Calculated properties

crystal & theory & effective work function (EWF) [eV] \\
\hline
TiN on 2.57 nm HfO2 and 0.4 nm SiO2, cap plane with 2 Al and 1 Zr, oxygen plane with 3 vacant, contact plane with 4 vacant & PBEsol interface line-up with HSE06 oxide band edges & 5.20 \\
MoC/2.8 nm HfO$_{2}$/0.7 nm SiO$_{2}$ (cap plane: 1 Al, O-plane vacancies: 3, contact-plane vacancies: 4, 2nd plane: 3 N) & PBEsol interface line-up with HSE06 oxide band edges & 4.70 \\
HfN on 2.2 nm HfO2 and 0.5 nm SiO2, oxygen plane with 1 C and 2 N & PBEsol interface line-up with HSE06 oxide band edges & 4.18 \\
TiC/HfO$_{2}$(2.2 nm)/SiO$_{2}$(0.4 nm) (cap plane: 1 Al, O-plane vacancies: 3, contact-plane vacancies: 4, 2nd plane: 1 N + 2 O) & PBEsol interface line-up with HSE06 oxide band edges & 4.86 \\